Simulation summary

Compound	Method	Remark	Energy at the penetration transition state, referenced to the free atom [eV]	Transition-state energy for passing through the sheet, relative to an adatom on the pristine sheet [eV]
lone zirconium atom on a free-standing one-layer 1H-MoTe$_2$ membrane with one vacant Te column (two Te atoms missing)	HSE06+rVV10 on r²SCAN+rVV10 geometries	the same calculation in r2SCAN+rVV10 missed its lab check	-5.76	-3.17